Computed values

We ran DFT (PBE) on cubic gadolinium indium nitride Gd3InN (Pm-3m, no. 221) and found that its magnetic moment per atom is 0.00 μB per atom. When Rb4WO5 (I4) is calculated with r2SCANh, the magnetic moment per atom is 0.00 μB per atom.